{"compound": "anatase titanium dioxide", "system": "H_i–Mg_Ti, charge 0, spin 1/2, about Cs symmetry", "method": "r2SCAN on HSE06 geometries", "remark": "this charge is never the stable one", "integrated spin density summed over all H sites [electrons]": 0.00, "integrated spin density summed over all Mg sites [electrons]": 0.00, "integrated spin density summed over all O sites [electrons]": 1.06, "integrated spin density summed over all Ti sites [electrons]": -0.06}
{"compound": "monoclinic HfO2", "space_group": "P21/c", "system": "W on Hf's site next to interstitial H, charge -1, spin 1, about C1 symmetry", "method": "PBEsol on HSE06 geometries", "integrated spin density summed over all H sites [electrons]": 0.08, "integrated spin density summed over all Hf sites [electrons]": 0.13, "integrated spin density summed over all O sites [electrons]": 0.46, "integrated spin density summed over all W sites [electrons]": 1.32}
{"compound": "ordered Hf0.5Zr0.5O2", "space_group": "Pc", "system": "H_i–Ti_Hf, polar orthorhombic phase, Hf and Zr in alternate (001) planes, charge -2, spin 1/2, about C1 symmetry", "method": "PBEsol on HSE06 geometries", "integrated spin density summed over all H sites [electrons]": 0.01, "integrated spin density summed over all Hf sites [electrons]": 0.01, "integrated spin density summed over all O sites [electrons]": 0.08, "integrated spin density summed over all Ti sites [electrons]": 0.85, "integrated spin density summed over all Zr sites [electrons]": 0.05}
{"compound": "hexagonal lanthanum oxide", "system": "H_i–N_O, charge +1, spin 1/2, on the O site with 6 La at a mean 2.73 Å, about C1 symmetry", "method": "DD-PBE0 on HSE06 geometries", "remark": "this charge is never the stable one", "integrated spin density summed over all H sites [electrons]": 0.06, "integrated spin density summed over all La sites [electrons]": 0.03, "integrated spin density summed over all N sites [electrons]": 0.79, "integrated spin density summed over all O sites [electrons]": 0.13}